formula & symmetry & case & theory & remark & result \\
\hline
Sn3ZnO4 & Amm2 & - & r²SCAN+rVV10 & - & harmonic average of the effective mass of holes over crystal directions 0.689 m0 \\
rhombohedral Co$_{3}$Ni & R$\bar{3}$m & -1.5% biaxial strain in the (0001) plane & PBEsol+DMFT & - & largest long-lived d-shell local moment in the paramagnetic state 0.674 μB; largest instantaneous d-electron local moment 1.584 μB; m*/m$_{band}$ 1.996 \\
tetragonal TaVSi$_{2}$As$_{2}$ & P4mm & - & PET-OMAD-S (machine-learned potential) & - & elastic tensor component C$_{44}$ 109.4 GPa; Poisson's ratio ν$_{H}$ in the Hill approximation 0.222; longitudinal wave speed c$_{L}$ in a polycrystal 6.071 km/s; transverse elastic wave velocity in the polycrystal 3.631 km/s; elastic Debye temperature θ$_{D}$ 485.5 K \\
AuNi$_3$N & No. 221 & - & MGGAC & - & calculated energy gap 0.00 eV \\
monoclinic MgC$_{2}$ & C2/m & - & PET-OMAD-S (machine-learned potential) & - & volume per atom 11.9 Å3/atom \\
monoclinic LiFeI$_{4}$ & P2/m & spins ferromagnetic & LAK & - & net magnetic moment μ 0.83 μB per atom \\
trigonal Sn$_{3}$Si$_{3}$C$_{4}$Ge$_{2}$ & P3m1 & at 3 GPa & r²SCAN+rVV10 & - & volume change -3.134 % \\
C14H8N2 & P21 & at 3 GPa & PBEsol+D3(BJ) & doubtful: this method may have relaxed the cell to another structure than the given one & harmonic average of the effective mass of holes over crystal directions 1.860 m0 \\